Computed values

[PBEsol] TaHfCN (P4/mmm): density = 14.31 g/cm^3, average nearest-neighbor distance ⟨dNN⟩ = 2.231 Å, a = 3.156 Å, lattice constant c = 4.491 Å, average distance from the Ta site to its 6 nearest neighbors = 2.236 Å
[PBEsol] Ag (Im-3m): density = 10.68 g/cm^3, average nearest-neighbor distance ⟨dNN⟩ = 2.793 Å, a = 3.225 Å, minimum distance from Ag to any other atom = 2.793 Å; vs measured: Ag (Fm-3m): density 10.5 g/cm³ (pure)
[PBEsol] Hf (Im-3m): density = 13.96 g/cm^3, average nearest-neighbor distance ⟨dNN⟩ = 3.022 Å, a = 3.489 Å, minimum distance from Hf to any other atom = 3.022 Å; vs measured: density 12.61 g/cm³ (bcc, 2273 K), a = 3.61 Å (β, bcc, above 1995 C)
[PBEsol] alpha-Li3Sb: density = 3.071 g/cm^3, average nearest-neighbor distance ⟨dNN⟩ = 2.681 Å, a = 4.643 Å, lattice constant c = 8.258 Å, average distance from the Sb site to its 11 nearest neighbors = 2.873 Å; vs measured: density 2.96 g/cm³ (α, Na3As type, high-temperature modification), a = 4.701, c = 8.309 Å (α, D0_18)
[r2SCAN] AlCu2Ru (Fm-3m): density = 8.366 g/cm^3, average nearest-neighbor distance ⟨dNN⟩ = 2.543 Å, a = 5.873 Å, average distance from the Ru site to its 8 nearest neighbors = 2.543 Å
[PBEsol] MoCoSi4 (P4/mmm): density = 5.936 g/cm^3, average nearest-neighbor distance ⟨dNN⟩ = 2.387 Å, a = 3.174 Å, lattice constant c = 7.418 Å, average distance from the Co site to its 14 nearest neighbors = 2.688 Å
[PBEsol] hcp Y (P6_3/mmc): density = 4.737 g/cm^3, average nearest-neighbor distance ⟨dNN⟩ = 3.471 Å, a = 3.597 Å, lattice constant c = 5.561 Å, average distance from the Y site to its 12 nearest neighbors = 3.534 Å; vs measured: density 4.457 g/cm³ (hcp, 298 K), a = 3.65, c = 5.741 Å (hcp, 298 K)
[PBEsol] CdSr3O4 (Pm-3m): density = 5.718 g/cm^3, average nearest-neighbor distance ⟨dNN⟩ = 2.517 Å, a = 5.034 Å, mean bond length at the Cd site for 6-fold coordination = 2.517 Å, mean bond length at the Sr site for 6-fold coordination = 2.517 Å